Formula, Symmetry, Functional, Result
Cr₆O, "P3̄1m, trigonal", GGA-PBEsol, C33 431.0 GPa; C44 36.64 GPa; Poisson's ratio (Hill) 0.400; longitudinal sound speed in the polycrystalline material 6.903 km s⁻¹; transverse acoustic velocity v_T in polycrystalline form 2.818 km s⁻¹; elastic Debye temperature θ_D 432.5 K
BaCuSn, "P4/nmm, tetragonal", HSE06, C33 42.69 GPa; C44 15.12 GPa; Poisson's ratio (Hill) 0.244; longitudinal sound speed in the polycrystalline material 3.146 km s⁻¹; transverse acoustic velocity v_T in polycrystalline form 1.831 km s⁻¹; elastic Debye temperature θ_D 196.2 K
NbZrTa2Si2, I4mm, HSE06, C33 382.7 GPa; C44 83.08 GPa; Poisson's ratio (Hill) 0.296
GeSi₅Sn₂, "P3m1, trigonal", GGA-PBEsol, C33 163.6 GPa; C44 35.29 GPa; Poisson's ratio (Hill) 0.261; calculated Vickers hardness (empirical relation) 6.063 GPa; longitudinal sound speed in the polycrystalline material 5.605 km s⁻¹; transverse acoustic velocity v_T in polycrystalline form 3.187 km s⁻¹
CGaSc₂Ti, "P4/mmm, tetragonal", GGA-PBEsol, C33 309.4 GPa; C44 91.10 GPa; Poisson's ratio (Hill) 0.184; longitudinal sound speed in the polycrystalline material 7.522 km s⁻¹; transverse acoustic velocity v_T in polycrystalline form 4.679 km s⁻¹; elastic Debye temperature θ_D 607.5 K
C₂GaSnZr₄, "P6̄m2, hexagonal", GGA-PBEsol, C33 247.2 GPa; C44 97.80 GPa; Poisson's ratio (Hill) 0.223; longitudinal sound speed in the polycrystalline material 6.169 km s⁻¹; transverse acoustic velocity v_T in polycrystalline form 3.685 km s⁻¹; elastic Debye temperature θ_D 471.4 K
AgGa₃Sc₂, "P3m1, trigonal", GGA-PBEsol, C33 132.5 GPa; C44 66.54 GPa; Poisson's ratio (Hill) 0.246; longitudinal sound speed in the polycrystalline material 5.114 km s⁻¹; transverse acoustic velocity v_T in polycrystalline form 2.967 km s⁻¹; elastic Debye temperature θ_D 374.9 K
Hf₂Se₃Te, "P3m1, trigonal", HSE06+D3(BJ), C33 59.93 GPa; C44 19.47 GPa; Poisson's ratio (Hill) 0.196
As₄GeHg₂Sn, "I4̄2m, tetragonal", GGA-PBEsol, C33 78.48 GPa; C44 30.49 GPa; highest Gamma-point phonon wavenumber of the calculated cell 247.5 cm⁻¹; Poisson's ratio (Hill) 0.334; longitudinal sound speed in the polycrystalline material 3.529 km s⁻¹; transverse acoustic velocity v_T in polycrystalline form 1.763 km s⁻¹
Ca₂LaS₃, "P3̄m1, trigonal", r²SCAN, C33 111.7 GPa; C44 54.81 GPa; Poisson's ratio (Hill) 0.238; longitudinal sound speed in the polycrystalline material 5.832 km s⁻¹; transverse acoustic velocity v_T in polycrystalline form 3.419 km s⁻¹; elastic Debye temperature θ_D 391.8 K
LaRb₂S₄Sc, "P3̄m1, trigonal", GGA-PBEsol, C33 79.16 GPa; C44 25.22 GPa; Poisson's ratio (Hill) 0.266; longitudinal sound speed in the polycrystalline material 4.529 km s⁻¹; transverse acoustic velocity v_T in polycrystalline form 2.559 km s⁻¹; elastic Debye temperature θ_D 283.8 K
Al₂Pt₂Rh, "P3̄m1, trigonal", HSE06, C33 316.2 GPa; C44 82.87 GPa; Poisson's ratio (Hill) 0.307; longitudinal sound speed in the polycrystalline material 4.981 km s⁻¹; transverse acoustic velocity v_T in polycrystalline form 2.631 km s⁻¹; elastic Debye temperature θ_D 355.6 K
C₄NbSiTi₂, "P3m1, trigonal", GGA-PBEsol, C33 285.8 GPa; C44 24.80 GPa; Poisson's ratio (Hill) 0.381; longitudinal sound speed in the polycrystalline material 7.569 km s⁻¹; transverse acoustic velocity v_T in polycrystalline form 3.321 km s⁻¹; elastic Debye temperature θ_D 481.0 K
AlIn₂La₃, "P3̄m1, trigonal", GGA-PBEsol, C33 113.3 GPa; C44 21.14 GPa; direction-averaged Drude plasma frequency 3.069 eV; ab-plane unscreened plasma frequency 3.062 eV; c-axis Drude plasma frequency 3.083 eV; (ρλ)_avg over directions 31.32 10⁻¹⁶ Ω m²
CaMg2Ag3, P4/mmm, HSE06, C33 72.46 GPa; C44 32.36 GPa; Poisson's ratio (Hill) 0.314; longitudinal sound speed in the polycrystalline material 3.836 km s⁻¹; transverse acoustic velocity v_T in polycrystalline form 1.997 km s⁻¹; elastic Debye temperature θ_D 241.5 K
GaO₂SZr₄, "P6̄m2, hexagonal", GGA-PBEsol, C33 253.7 GPa; C44 112.2 GPa; Poisson's ratio (Hill) 0.292; longitudinal sound speed in the polycrystalline material 6.280 km s⁻¹; transverse acoustic velocity v_T in polycrystalline form 3.406 km s⁻¹; elastic Debye temperature θ_D 460.1 K
NiPdSi, "P4₂/mmc, tetragonal", GAM, C33 196.6 GPa; C44 62.99 GPa; Poisson's ratio (Hill) 0.381; longitudinal sound speed in the polycrystalline material 5.357 km s⁻¹; transverse acoustic velocity v_T in polycrystalline form 2.347 km s⁻¹; elastic Debye temperature θ_D 326.9 K
Ag₂SrY, "P4/mmm, tetragonal", GGA-PBEsol, C33 80.83 GPa; C44 22.21 GPa; direction-averaged Drude plasma frequency 4.683 eV; ab-plane unscreened plasma frequency 4.876 eV; c-axis Drude plasma frequency 4.270 eV; (ρλ)_avg over directions 11.72 10⁻¹⁶ Ω m²
Ag2SnCdCl6, R3, LDA, C33 47.33 GPa; C44 5.97 GPa; Poisson's ratio (Hill) 0.456; longitudinal sound speed in the polycrystalline material 3.512 km s⁻¹; transverse acoustic velocity v_T in polycrystalline form 0.996 km s⁻¹; elastic Debye temperature θ_D 118.7 K
MgHgTe2, P3m1, GGA-PBEsol, C33 62.99 GPa; C44 10.24 GPa; Poisson's ratio (Hill) 0.357; longitudinal sound speed in the polycrystalline material 3.068 km s⁻¹; transverse acoustic velocity v_T in polycrystalline form 1.447 km s⁻¹; elastic Debye temperature θ_D 149.6 K
Ti4MoS5Se5, P3m1, rVV10, C33 48.89 GPa; C44 14.08 GPa; Poisson's ratio (Hill) 0.238
TiNi2Si, P63/mmc, GGA-PBEsol, C33 347.8 GPa; C44 88.28 GPa; Poisson's ratio (Hill) 0.280; longitudinal sound speed in the polycrystalline material 7.188 km s⁻¹; transverse acoustic velocity v_T in polycrystalline form 3.971 km s⁻¹; elastic Debye temperature θ_D 571.8 K
VCo3Ga2, P4/mmm, GGA-PBEsol, C33 282.5 GPa; C44 133.0 GPa; Poisson's ratio (Hill) 0.305; longitudinal sound speed in the polycrystalline material 6.218 km s⁻¹; transverse acoustic velocity v_T in polycrystalline form 3.291 km s⁻¹; elastic Debye temperature θ_D 486.5 K
BaRu2SiP, I4mm, GGA-PBEsol, C33 75.28 GPa; C44 56.08 GPa; direction-averaged Drude plasma frequency 3.661 eV; ab-plane unscreened plasma frequency 3.246 eV; c-axis Drude plasma frequency 4.374 eV; (ρλ)_avg over directions 19.18 10⁻¹⁶ Ω m²